First-principles data

At the r2SCAN+rVV10 level, polar orthorhombic (Pca21) Hf0.5Zr0.5O2 with Sn on 6.25% of the cation sites (stress-free, one quasi-random Hf15Zr15Sn2O64 cell, uniform polarization reversal with oxygen crossing the cation planes, through Pbcm) shows a mean anion shift relative to the cation sublattice of 0.706 angstrom and a path-averaged effective charge of an anion of -2.04 e.
According to r2SCAN+rVV10, cerium-doped HfO2 in the polar Pca2_1 phase, Ce on 6.25% of cation sites ((001) thin film, in-plane biaxial strain -1%, one Hf30Ce2O64 quasirandom supercell, homogeneous ferroelectric switching along the Pbcm path in which O²⁻ penetrates the cation planes) has a mean anion shift relative to the cation sublattice of 0.706 angstrom and a path-averaged effective charge of an anion of -2.02 e.
According to r2SCAN+rVV10, polar orthorhombic (Pca21) ZrO2 with Gd on 3.12% of the cation sites and Nb on 3.12% of the cation sites (zero stress, single Zr30GdNbO64 SQS, homogeneous polarization switching via the tetragonal phase) has a mean anion shift relative to the cation sublattice of 0.575 angstrom and a path-averaged effective charge of an anion of -1.97 e.
According to r2SCAN+rVV10, polar orthorhombic (Pca21) Hf0.5Zr0.5O2 with Pb on 3.12% of the cation sites and compensating vacancies on 1.56% of the O sites (stress-free, one quasi-random Zr16Hf15PbO63 cell, uniform polarization reversal with the polar and spacer layers swapping roles) has a mean anion shift relative to the cation sublattice of 0.548 angstrom and a path-averaged effective charge of an anion of -1.96 e.
According to r2SCAN+rVV10, wurtzite ZnO with 25% Be on the cation sublattice (cell relaxed to zero stress, single Zn36Be12O48 SQS, all units switched together via the layered hexagonal phase) has a mean anion shift relative to the cation sublattice of 1.193 angstrom and a path-averaged effective charge of an anion of -1.99 e.
According to r2SCAN+rVV10, Mg-substituted polar orthorhombic Hf0.5Zr0.5O2 with Mg on 3.12% of cation sites and 1.56% of the O sites vacant to compensate it ((111) thin film, in-plane biaxial strain -2%, one Zr16Hf15MgO63 quasirandom supercell, homogeneous ferroelectric switching along the Pbcm path in which O²⁻ penetrates the cation planes) has a mean anion shift relative to the cation sublattice of 0.676 angstrom and a path-averaged effective charge of an anion of -2.00 e.
According to r2SCAN+rVV10, La-substituted polar orthorhombic Hf0.5Zr0.5O2 with La on 6.25% of cation sites and 1.56% of the O sites vacant to compensate it ((111) thin film, in-plane biaxial strain 0%, one Hf15Zr15La2O63 quasirandom supercell, homogeneous ferroelectric switching along the Pbcm path in which O²⁻ penetrates the cation planes) has a mean anion shift relative to the cation sublattice of 0.697 angstrom and a path-averaged effective charge of an anion of -2.03 e.
According to r2SCAN+rVV10, Y-substituted polar orthorhombic Hf0.5Zr0.5O2 with Y on 6.25% of cation sites and 1.56% of the O sites vacant to compensate it ((111) film, -1% biaxial strain, Hf15Zr15Y2O63 SQS cell, homogeneous polarization switching via the tetragonal phase) has a mean anion shift relative to the cation sublattice of 0.547 angstrom and a path-averaged effective charge of an anion of -1.96 e.
According to r2SCAN+rVV10, polar orthorhombic (Pca21) HfO2 ((011) film at +1% biaxial strain, uniform polarization reversal with the polar and spacer layers swapping roles) has a mean anion shift relative to the cation sublattice of 0.556 angstrom and a path-averaged effective charge of an anion of -1.93 e.
According to r2SCAN+rVV10, Hf0.5Zr0.5O2 (Pca2₁) ((001)-oriented film at +1% epitaxial strain, biaxial, one Hf16Zr16O64 special quasirandom structure, uniform switching in which polar layers become spacers and vice versa) has a mean anion shift relative to the cation sublattice of 0.555 angstrom and a path-averaged effective charge of an anion of -1.92 e.
According to r2SCAN+rVV10, Pb-substituted polar orthorhombic ZrO2 with Pb on 9.38% of cation sites and 4.69% of the O sites vacant to compensate it (at zero stress, one Zr29Pb3O61 SQS realization, spatially uniform switching, roles of polar and spacer layers exchanged) has a mean anion shift relative to the cation sublattice of 0.454 angstrom and a path-averaged effective charge of an anion of -1.96 e.
At the r2SCAN+rVV10 level, Al-substituted polar orthorhombic HfO2 with Al on 6.25% of cation sites and 1.56% of the O sites vacant to compensate it ((111) thin film, in-plane biaxial strain +1%, one Hf30Al2O63 quasirandom supercell, homogeneous ferroelectric switching along the Pbcm path in which O²⁻ penetrates the cation planes) shows a mean anion shift relative to the cation sublattice of 0.767 angstrom and a path-averaged effective charge of an anion of -2.03 e.